First-principles data

LaSbOSe$_2$ (space group P2/c, #13) by DD-r2SCANH with spin-orbit coupling → excess of the least direct gap over the band gap by DD-r2SCANH 0.00 eV
Ba$_3$Pb$_4$Te$_7$ (space group R3, #146) by DD-r2SCANH with spin-orbit coupling → excess of the least direct gap over the band gap by DD-r2SCANH 0.00 eV
Cs$_2$NaIrF$_6$ (space group R$\bar{3}$m, #166) by DD-r2SCANH with spin-orbit coupling → excess of the least direct gap over the band gap by DD-r2SCANH 0.00 eV
SrZrO3 (space group Pnma) by DD-r2SCANH with spin-orbit coupling → excess of the least direct gap over the band gap by DD-r2SCANH 0.03 eV
CaBeF4 (space group I41/a) by DD-r2SCANH → excess of the least direct gap over the band gap by DD-r2SCANH 0.02 eV
Na$_2$ZnTiO$_4$ (space group C2, #5) by DD-r2SCANH with spin-orbit coupling → excess of the least direct gap over the band gap by DD-r2SCANH 0.22 eV
monoclinic lithium carbonate by DD-r2SCANH → excess of the least direct gap over the band gap by DD-r2SCANH 0.42 eV
BaMgSiO4 (space group P63) by DD-r2SCANH with spin-orbit coupling → excess of the least direct gap over the band gap by DD-r2SCANH 0.00 eV
Na$_2$BaP$_4$O$_{12}$ (space group P4/nbm, #125) by DD-r2SCANH with spin-orbit coupling → excess of the least direct gap over the band gap by DD-r2SCANH 0.00 eV
InGaSe$_2$ (space group Pm, #6) by DD-r2SCANH with spin-orbit coupling → excess of the least direct gap over the band gap by DD-r2SCANH 0.00 eV
NaLi2GaP2 (space group Pmc21) by DD-r2SCANH with spin-orbit coupling → excess of the least direct gap over the band gap by DD-r2SCANH 0.00 eV
wurtzite-stannite Cu$_2$CdSiS$_4$ by DD-r2SCANH with spin-orbit coupling → excess of the least direct gap over the band gap by DD-r2SCANH 0.00 eV
B-vanadium pentoxide (space group C2/c, #15) by DD-r2SCANH → excess of the least direct gap over the band gap by DD-r2SCANH 0.16 eV
Pt4Si3P2S3 (space group R3) by DD-r2SCANH with spin-orbit coupling → excess of the least direct gap over the band gap by DD-r2SCANH 0.16 eV
BePO$_2$F$_3$ (space group Ima2, #46) by DD-r2SCANH → excess of the least direct gap over the band gap by DD-r2SCANH 0.15 eV
Tl$_3$PbF$_5$ (space group P4/nmm, #129) by DD-r2SCANH with spin-orbit coupling → excess of the least direct gap over the band gap by DD-r2SCANH 0.06 eV